First-principles data

r²SCAN predicts that Sn<sub>4</sub>SO<sub>7</sub> (space group R3, rhombohedral) (remark: doubtful: it includes the strain energy of another functional's geometry) has an E<sub>f</sub> of -1.5 eV atom⁻¹.
GGA-PBEsol predicts that Cu<sub>5</sub>AuPt<sub>4</sub> (space group P4/mmm, tetragonal) has an E<sub>f</sub> of -0.1 eV atom⁻¹.
MACE-MPA-0 (machine-learned potential) predicts that AuAgCa<sub>2</sub>As<sub>2</sub> (space group P-6m2, hexagonal) has an E<sub>f</sub> of -0.8 eV atom⁻¹.
r²SCAN predicts that FeCsI<sub>3</sub> (space group P6<sub>3</sub>/mmc, hexagonal) (FM ordering) (remark: doubtful: the run may have ended in a false, metastable or unconverged electronic or spin state) has an E<sub>f</sub> of -1.1 eV atom⁻¹.